First-principles data

According to LAK on r2SCAN geometries, a Zn atom (bonded to 4 O; 2.42 Å from the defect) at interstitial H (charge +1; as a hydroxyl; nearest metals Zn at 2.4 Å, Zn at 2.5 Å, Zn at 2.7 Å, Ga at 3.1 Å and Ga at 3.1 Å) in amorphous In-Ga-Zn oxide (In:Ga:Zn = 1:2:1) (remark: such values missed their lab check; a learned potential made the glass) has a quadrupole coupling C_Q of ⁶⁷Zn of -24.4 MHz.

According to rev-vdW-DF2, monolayer GaSe-type GaTe on a polar monolayer of α-In2Se3 (1×1 on 1×1 cells, the polar layer strained to fit, the polar layer's dipole away from GaSe-type GaTe, which lies on its sixfold side) (remark: not checked against measurements) has a valence band edge of GaSe-type GaTe relative to the vacuum below the polar layer of -4.636 eV and a conduction band edge of GaSe-type GaTe relative to the vacuum below the polar layer of -3.184 eV.

At the PBE0-D3(BJ) level, the gas-phase reaction [Sn(OiPr)4]2 → 2 Sn(OiPr)4 (remark: not checked against measurements) shows a dissociation enthalpy at 298 K of 127.7 kJ/mol and a reaction entropy at 298 K and 1 bar of 218 J/(mol K).

According to ωB97M-V//r2SCAN+rVV10, the ligand transfer O* + TiF4 → O-TiF3* + F*, which hands F to a top Zn atom (originally bonded to 3 O) on adsorbate-free wurtzite ZnO(10-10) (1.34 nm² cell) (remark: not checked against measurements) has an adsorption energy before reaction (negative if bound) of -2.46 eV.

At the PBEsol ΔSCF on r2SCAN+rVV10 geometries level, an F atom (bonded to C, and to Mg of the surface; one of 2 alike) of intact adsorbed CF2 on MgO(100) (clean surface) (coverage 0.71 per nm²) (remark: its lab check passed, but had no case like this; at best metastable, as a reacted form is lower) shows a core-level F 1s binding energy (from the vacuum level of the adsorbate-free surface, calibrated to one measured line) of 690.64 eV.

According to G0W0@r2SCAN + r2SCAN relaxation energies, a sulfur-on-oxygen substitution (S_O) in C-type Y2O3 (remark: the host's gap may be too narrow; the carriers probably lie mostly on the host's atoms; not converged with the cell's size; not checked against measurements) has a transition level above valence band (+2/0) of 1.84 eV.

At the LAK on r2SCAN geometries level, an O atom (bonded to 2 In, 1 Ga and 1 Zn; 3.04 Å from the defect) at an O vacancy holding two H (charge 0; as two H on metals; the missing O was bonded to 2 Ga and 1 Zn; nearest metals Ga at 1.7 Å, Ga at 1.9 Å, Zn at 2.0 Å, Zn at 3.8 Å and In at 3.9 Å) in non-crystalline InGaZnO4 (remark: such values missed their lab check; a learned potential made the glass) shows a quadrupole coupling C_Q of ¹⁷O of 2.58 MHz.

According to LAK on r2SCAN geometries, an O atom (bonded to 2 Ga and 1 Zn; 2.48 Å from the defect) at an O vacancy holding one H (charge -1; as H on metal; the missing O was bonded to 1 In and 3 Ga; nearest metals Ga at 1.8 Å, Ga at 2.2 Å, In at 2.2 Å, Ga at 2.4 Å and Ga at 3.0 Å) in amorphous In-Ga-Zn-O (In:Ga:Zn = 1:3:2) (remark: such values missed their lab check; a learned potential made the glass; metals trap two of the electrons, and in HSE06 such forms are almost never as stable as charge +1; includes a lasting rearrangement of the glass; the sign means little, as η is near 1) has a quadrupole coupling C_Q of ¹⁷O of 4.95 MHz.

According to DFT-r2SCAN, In on Cu's site at the top of the slip by 1/6[11-2] on (111) in Cu (Fm-3m) has a Bader charge of In (on the site nearest the fault plane) of 0.41 e, a distance from In to its nearest atom (on the site nearest the fault plane) of 2.571 Å, a Bader charge of In (far from the fault) of 0.42 e, a distance from In to its nearest atom (far from the fault) of 2.602 Å and a relaxation volume (far from the fault) of 9.8 Å³.

According to RPBE//rev-vdW-DF2, SiF3CH3(a) → CH3(a) + SiF3(a) at the Si-terminated CoSi2(111) surface (remark: not checked against measurements) has a reaction energy (each species adsorbed separately) of -0.11 eV.

According to PW6B95-D3(BJ)//ωB97X-D3(BJ), Ni(CH2CHCH2)2 + HCl → Ni(CH2CHCH2)Cl + CH3CHCH2 (gas-phase protonolysis) (remark: the same calculation in ωB97M-V missed its lab check on transition metals' reaction enthalpies) has a reaction enthalpy at 298 K of -25.3 kJ/mol.

At the scalar-relativistic MP2 level, an isolated pair of neutral Co and Pd atoms (lowest electronic state found, head-on collision, by centre-of-mass energy) (remark: not checked against measurements; less sure, as one determinant describes the pair poorly) shows a distance of closest approach (at 3 eV) of 1.706 Å and a distance of closest approach (at 10 eV) of 1.499 Å.

At the r2SCAN ΔSCF on r2SCAN+rVV10 geometries level, an N atom (bonded to 2 C and Al) of intact adsorbed Al(NMe2)3 on low-cristobalite SiO2 (101) facet terminated by single silanols at 4.9/nm² (coverage 0.61 per nm²) (remark: its lab check passed, but had no case like this; at best metastable, as a reacted form is lower) shows a core-level N 1s binding energy (from the vacuum level of the adsorbate-free surface, calibrated to one measured line) of 403.23 eV.

At the CCSD(T)//ωB97X-D3(BJ) level, the gas-phase dissociative ionization e⁻ + Hacnac → CH3C(O)CHC(CH3)NH⁺ (rearranged) + CH3 + 2 e⁻ (parent molecule: 4-methylamino-3-penten-2-one) shows a thermochemical threshold energy at 0 K of 10.96 eV.

At the B2GP-PLYP-D3(BJ)//ωB97X-D3(BJ) level, the gas-phase dissociative ionization e⁻ + Ni(CO)2(NMe3) → Ni(CO)(NMe3)⁺ + CO + 2 e⁻ (remark: not checked against measurements; the double hybrid and the other functionals disagree) shows a thermochemical threshold energy at 0 K of 9.09 eV.

According to scalar-relativistic MP2, the isolated neutral Se–Sb diatomic system (lowest electronic state found, classical scattering by the repulsive part of the potential, by centre-of-mass energy) (remark: not checked against measurements) has a momentum-transfer cross section (at 100 eV) of 4.90 Å² and a momentum-transfer cross section (at 300 eV) of 3.09 Å².

At the RPBE//rev-vdW-DF2 level, the bond scission of adsorbed SiCl2 that gives SiCl* and Cl* on rhodium (111) (remark: not checked against measurements) shows a reaction energy (each species adsorbed separately) of -0.44 eV.

According to DFT-PBEsol, the Σ83 (119)[1-10] symmetric tilt grain boundary in fluorite NiSi2 (remark: not checked against measurements) has a work of separation of 2.67 J/m².

At the PBEsol on HSE06 geometries level, Al on Si's site next to B on Si's site in diamond cubic Si (Fd-3m) (charge -1, spin 1/2, about C3v symmetry, nucleus: Si with 4 Si at 2.36 to 2.40 Å, 3.61 Å from the atom with the most spin, mean of 3 alike) (remark: probably depends on the cell's size) shows a net spin on the atom (in its Voronoi cell) of 0.032 electrons.

At the a mean-field microkinetic model on optB88-vdW//rev-vdW-DF2 (worse than guessing on published processes) level, three-step thermal ALD of Ni2Si on nickel-terminated δ-phase Ni2Si(100) (lattice constants b < a < c) with Ni(PF3)4, Si2Cl6 and H2 pulsed in that order (doses: 10 Pa for 2 s then 100 Pa for 10 s then 100 Pa for 10 s, with 5 s purges) (remark: this model missed its lab check; growth from the precursor alone may be false; unlimited, CVD-like growth from an endless supply of gas, off the film's composition, with solid Ni12P5 favoured; not yet steady) shows a net Ni growth per cycle (100 °C) of 0.52 atoms/nm² and a net Si growth per cycle (100 °C) of 0.00 atoms/nm².

According to RPBE//rev-vdW-DF2, CHNH(a) → HCN(a) + H(a) on Ti5Si3(0001)-Si/Ti (remark: not checked against measurements; its magnetic state may differ from rev-vdW-DF2's; the program warned about an electronic state) has a reaction energy (each species adsorbed separately) of -1.61 eV.

At the DFT-r2SCAN level, the fluorine–aluminum complex (F_i–Al_Hf) in m-HfO2 (charge -2, on the O site with 3 Hf at 2.04 to 2.14 Å, atom: F with 3 Hf at 2.14 to 2.49 Å, 7 O at 2.37 to 2.75 Å and 1 Al at 2.68 Å, part of the defect) shows a Bader charge of F (ground state) of -0.79 e.

According to r2SCAN with semicore states, an O atom (bonded to 2 In and 1 Ga at 1.83 to 2.18 Å) in amorphous In-Ga oxide (In:Ga = 2:1) (defect-free, quenched sample 1) (remark: such values missed their lab check; a learned potential made the glass) has a quadrupole coupling C_Q of ¹⁷O of 5.80 MHz.

According to r2SCAN on HSE06 geometries, a manganese-on-indium substitution (Mn_In) in c-In2O3 (charge 0, spin 2, on the In site with 6 O at a mean 2.19 Å, about C2 symmetry, nucleus: In with 6 O at 2.10 to 2.23 Å, 3.87 Å from the atom with the most spin, mean of 2 alike) has a net spin on the atom (in its Voronoi cell) of 0.002 electrons.

According to HSE06 on r2SCAN geometries, a Ga atom (bonded to 4 O at 1.81 to 1.92 Å) (the lower in coupling of 2 such) in amorphous In-Ga-Zn-O (In:Ga:Zn = 4:2:3) (defect-free, quenched sample 4) (remark: such values missed their lab check; a learned potential made the glass) has a quadrupole coupling C_Q of ⁷¹Ga of 19.4 MHz.

At the harmonic transition-state theory on optB88-vdW//rev-vdW-DF2 level, the reaction Al(CH3)2I* → Al(CH3)2* + I* on Al-terminated Al3Ti(110) (remark: the same calculation in rev-vdW-DF2 missed its lab check on barriers; no saddle, as the path falls straight to the products; further bonds break past the saddle) shows a log10 of the backward rate constant in s⁻¹ (300 °C, per site at unit coverages) of 10.9 and a log10 of the reaction probability per collision from the gas (300 °C) of 0.0.

According to RPBE on r2SCAN+rVV10 geometries, one antimony atom on a free-standing graphene sheet with a 21.8° tilt boundary of 5- and 7-membered carbon rings (remark: the same calculation in r2SCAN+rVV10 missed its lab check) has a binding energy (at its deepest site, against the free atom, positive if bound) of -0.09 eV, an energy relative to the free atom (at the transition state for passing through) of 7.64 eV, an energy relative to an adatom on the pristine sheet (at its deepest site) of 0.01 eV and an energy relative to an adatom on the pristine sheet (at the transition state for passing through) of 7.55 eV.

According to ωB97M-V//ωB97X-D3(BJ), the gas-phase dissociation Al(vinyl)Cl → Al(vinyl) + Cl (remark: not checked against measurements) has a bond dissociation energy at 0 K of 3.45 eV.

At the r2SCAN+rVV10 level, a free-standing (001) film of 8 cation layers cut from polar orthorhombic (Pca21) ZrO2 (polar axis c, with 2 × (O replaced by 2 F) on each face per 27 Å² cell, faces named by its polarization as cut) (remark: not checked against measurements; the film left that phase as it relaxed, and what it became depends on the search) shows a mean bond length of F bound to 2 cations (at the polarization's positive face) of 2.12 Å, a mean Bader charge of F bound to 2 cations (at the polarization's positive face) of -0.75 e, a mean bond length of O bound to 3 cations (at the polarization's positive face) of 2.08 Å and a mean Bader charge of O bound to 3 cations (at the polarization's positive face) of -1.29 e.

At the rev-vdW-DF2 level, C2H2* on Ni(111) (remark: this method missed its lab check) shows an adsorption energy (negative if bound) of -2.83 eV and a formation energy (against CH4(g) and H2(g)) of 1.68 eV.

At the LC-ωPBE-D3(BJ)/SMD//B3LYP-D4 level, the aqueous cleavage of the Si-H bond of Si(SiH3)(NH2)(OH)-H (a cluster model of silicon with nitrogen) by OH⁻ (3 further explicit waters, etchant at 1 mol/L, associative path) (remark: this method missed its lab check) shows a Gibbs energy barrier at 25 °C (largest rise from the reactants or any minimum reached first) of 46.7 kJ/mol and a log10 of the Eyring rate per bond in s⁻¹ (25 °C, 1 mol/L of etchant) of 4.6.

At the LAK ΔSCF on r2SCAN geometries level, a Ga atom (neighbours O at 1.81, 1.84, 1.93 and 2.15 Å; H at 1.72 Å; nearest metal Ga at 2.80 Å; 1.72 Å from the defect) at an O vacancy holding two H (charge +2; as one H on metal and a hydroxyl; the missing O was bonded to 4 Ga; nearest metals Ga at 1.8 Å, Ga at 2.0 Å, Ga at 2.2 Å, Ga at 2.2 Å and Ga at 3.3 Å) in non-crystalline In-Ga oxide of metal composition In:Ga = 1:2 (remark: not checked against measurements; a learned potential made the glass; without the cell's charged background, about 0.2 eV higher per unit of positive charge) shows a core-level Ga 2p binding-energy shift (relative to its element's mean in the defect-free film) of -0.01 eV.